Simulation summary

vdW-DF-cx gives InCu3Au2 [P-6m2] a density of states N(E) averaged over approximately EF ± 0.2 eV of 0.281 states/eV per atom.
r²SCAN+D3(BJ)+SOC gives Nb2C [Pnnm] a density of states N(E) averaged over approximately EF ± 0.2 eV of 0.391 states/eV per atom.